{"formula": "orthorhombic BaCu₂SnSe₄", "sg": "Ama2, #40", "xc": "HSE06", "calculated smallest valence-to-conduction band separation at the same k-point [eV]": 1.57, "experiment": "band gap = 1.8 eV"}
{"formula": "hexagonal TeO₃", "sg": "P6₃22, #182", "xc": "HSE06", "calculated smallest valence-to-conduction band separation at the same k-point [eV]": 2.10}